formula & case & theory & remark & reactive adsorption energy relative to the gas-phase molecule (negative = exothermic) [eV] \\
\hline
SiF$_{4}$ precursor or reactant on a dried a-SiO$_{2}$ film surface with strained, exposed Si and 1.4 free OH/nm² & coverage 0.69 per nm², reacted: split into SiF3 (on O) and F (on Si), 1 Si-F bond opened & HSE06-D3//r2SCAN+rVV10 & the same calculation in r2SCAN+rVV10 missed its lab check; one small patch, and a learned potential made the glass; the surface is metastable, as it has a lower form; other products may be lower & -3.42 \\
PCl$_{3}$ on an otherwise clean Ru(0001) surface & coverage 0.99 per nm², reacted: split into P (on Ru) and 3 × Cl (on Ru), 3 P-Cl bonds opened & rev-vdW-DF2 & the same calculation in r2SCAN+rVV10 missed its lab check; other products may be lower & -6.89 \\
clean monoclinic ZrO$_{2}$($\bar{1}$11) substrate after PCl$_{3}$ adsorption & coverage 0.75 per nm², reacted: split into PCl2 (on O and Zr) and Cl (on Zr), 1 P-Cl bond opened & r2SCAN+rVV10 & not checked against measurements; other products may be lower & -3.08 \\
HfCl$_{4}$ on the bare surface of amorphous HfO$_{2}$ & coverage 0.84 per nm², reacted: split into HfCl3 (on Hf and O) and Cl (on Hf), 1 Hf-Cl bond opened & r2SCAN+rVV10 & not checked against measurements; one small patch, and a learned potential made the glass; other products may be lower & -3.98 \\
HF adsorbed on AlN(10$\bar{1}$0) with one NH$_{2}$ on each top Al and one H on each top N & coverage 1.08 per nm², reacted: split into F (unbound) and H (on N), 1 F-H bond opened & r2SCAN+rVV10 & not checked against measurements & -1.12 \\
Si$_{2}$Cl$_{6}$ adsorbed on the clean α-Al$_{2}$O$_{3}$(0001) surface & coverage 0.73 per nm², reacted: split into Si2Cl5 (on Al and O) and Cl (on Al), 2 Si-Cl bonds opened and 1 Si-Cl bond formed & ωB97M-V//r2SCAN+rVV10 & not checked against measurements; other products may be lower & -3.40 \\
2,2,6,6-tetramethyl-3,5-heptanedione (enol) adsorbed on Si0.5Ge0.5(100)-(2×1), with one H on each dimer atom & coverage 0.41 per nm², reacted: C11H21O2 (with H from the surface, on Si) & rev-vdW-DF2//r2SCAN+rVV10 & not checked against measurements; one random arrangement of the alloy; other products may be lower & -1.23 \\
GeCl$_{4}$/Si(100)-(2×1) with OH and H on opposite ends of each dimer and every OH on the same side of the row & coverage 0.85 per nm², reacted: split into GeCl3 (on Si) and Cl (on Si), 1 Ge-Cl bond opened & HSE06-D3//r2SCAN+rVV10 & not checked against measurements; the clean slab may have lower forms; other products may be lower & -1.55 \\